Calculated properties

Calculations on the gas-phase reaction SiH$_2$Cl$_2$ + CH$_3$CH(CH$_3$)OH → SiHCl$_2$OCH(CH$_3$)$_2$ + H$_2$ with transition-state theory with Eckart tunneling on PBE0-D3(BJ)//ωB97X-D3(BJ) (remark: the same calculation in ωB97M-V missed its lab check on rates) yield a log10 k at 100 °C (high-pressure limit, k in cm³ molecule⁻¹ s⁻¹) of -28.3, a log10 k at 200 °C (high-pressure limit, k in cm³ molecule⁻¹ s⁻¹) of -25.7, a log10 k at 300 °C (high-pressure limit, k in cm³ molecule⁻¹ s⁻¹) of -23.9 and a log10 k at 400 °C (high-pressure limit, k in cm³ molecule⁻¹ s⁻¹) of -22.6.

Calculations on the gas-phase ligand exchange Mo(N(CH3)2)4 + BH3 → MoH(N(CH3)2)3 + BH2N(CH3)2 with transition-state theory with Eckart tunneling on r2SCAN-D4//ωB97X-D3(BJ) (remark: not checked against measurements; in ωB97M-V at 300 °C it's limited by collisions, so only an upper bound; needs a change of spin, so may be far slower; overstated, as the saddle lies below the reactants) yield a base-10 logarithm of the bimolecular rate constant in cm³ molecule⁻¹ s⁻¹ for the singlet path at 100 °C in the high-pressure limit of -9.2, a base-10 logarithm of the bimolecular rate constant in cm³ molecule⁻¹ s⁻¹ for the singlet path at 200 °C in the high-pressure limit of -9.2, a base-10 logarithm of the bimolecular rate constant in cm³ molecule⁻¹ s⁻¹ for the singlet path at 300 °C in the high-pressure limit of -9.1 and a base-10 logarithm of the bimolecular rate constant in cm³ molecule⁻¹ s⁻¹ for the singlet path at 400 °C in the high-pressure limit of -9.1.